Calculated properties

compound	symmetry	case	functional	remark	result
in-plane migration of the substitutional Mg plus Ni-site vacancy pair along the Σ3 (111)[1-10] symmetric tilt boundary of NiAl with the CsCl structure	-	-	PBEsol	not checked against measurements; a path might leave an antisite behind; a lower path may exist	migration barrier E_m, [1-10] direction 2.58 eV; migration barrier E_m, [11-2] direction 2.58 eV; migration barrier along the easiest direction, referenced to bulk -0.11 eV; migration barrier in the easiest direction minus the bulk's, plus the segregation energy -0.93 eV
diffusion of the interstitial N along the (103)[010] symmetric tilt grain boundary in C11b MoSi2	-	-	r²SCAN	not checked against measurements	migration barrier E_m, [010] direction 0.80 eV; migration barrier E_m, [-301] direction 1.92 eV; migration barrier along the easiest direction, referenced to bulk -0.16 eV; migration barrier in the easiest direction minus the bulk's, plus the segregation energy -1.52 eV
nickel disilicide	Fm-3m	Mo_i diffusion	optB86b-vdW on r2SCAN geometries	not checked against measurements; a lower path may be missing	migration energy for three-dimensional diffusion 5.11 eV; dissolution energy of Mo at the rate-limiting saddle point (reference: bulk molybdenum) 5.20 eV
diffusion of the pair of substitutional Sn and a vacancy on Cu sites along the (211) twin boundary in θ-CuAl2	-	-	RPBE	not checked against measurements; the defect's lowest form includes an antisite, and might come apart; a path might leave an antisite behind; a lower path may exist	migration barrier E_m, [01-1] direction 1.40 eV; in-plane hopping barrier perpendicular to [01-1] 1.40 eV; migration barrier along the easiest direction, referenced to bulk 0.22 eV; migration barrier in the easiest direction minus the bulk's, plus the segregation energy -0.31 eV